Simulation summary

BaTe2F10(40-1) surface (C2/c), terminated by F (out of 3 F) over TeF (out of TeF2), F (out of TeF2), 2 F (out of 3 F) and Ba, from the bulk band edges by r2SCAN+rVV10 → ionisation energy 7.6 eV
Sr2GaNbO6(101) surface (I4/m), terminated by a half-occupied layer of Ga over O, from the bulk band edges by r2SCAN → ionisation energy 5.1 eV
In3AsSe2S(110) surface (Pmn21), terminated by S over InSe, from the bulk band edges by HSE06 → ionisation energy 6.0 eV
KTb2CuS4 (Cmcm), (011) surface, ending in Cu over S and S, from the bulk band edges by r2SCAN (remark: 4f levels left out) → ionisation energy 5.0 eV
lanthanum magnesium titanate(10-1) surface (P21/c), terminated by O over O and O, from the bulk band edges by r2SCAN → ionisation energy 6.3 eV
2H-gallium(III) phosphide(21-30) surface, terminated by GaP over GaP, from the bulk band edges by r2SCAN → ionisation energy 5.3 eV [measured: GaP (F-43m): ionisation energy = 6.01 eV]
Ca2AlTaO6 (P21/c), (001) surface, ending in Ca2O2 over 2 O, from the bulk band edges by r2SCAN → ionisation energy 4.9 eV
BaCo(SeO3)2(101) surface (Pnma), terminated by Ba over 2 O, from the bulk band edges by r2SCAN+U → ionisation energy 5.4 eV
LuCuO2 (R-3m), (01-15) surface, ending in half a plane of LuO2 over Cu, from the bulk band edges by r2SCAN → ionisation energy 5.3 eV
Fe2TiSi(111) surface (Fm-3m), terminated by Fe over Si, from the bulk band edges by HSE06 → ionisation energy 4.1 eV
GaAlN2 (P3m1), (10-10) surface, ending in GaN over AlN, from the bulk band edges by r2SCAN → ionisation energy 6.1 eV
BaMg2Si2O7 (C2/c), (001) surface, ending in MgO over O, from the bulk band edges by r2SCAN → ionisation energy 6.3 eV
AgCuIn2Te4 (I-4), (101) surface, ending in Cu over Te and Ag, from the bulk band edges by r2SCAN+rVV10 → ionisation energy 5.0 eV
Ba2Ca2Bi2O (I4/mmm), (001) surface, ending in Ba over Bi, from the bulk band edges by r2SCAN+rVV10 → ionisation energy 2.8 eV
CdZnO2(110) surface (Pna21), terminated by ZnO over ZnO, from the bulk band edges by HSE06 → ionisation energy 7.2 eV
SnGe2Si (I-42d), (001) surface, ending in 2 Ge over SnSi, from the bulk band edges by r2SCAN → ionisation energy 4.7 eV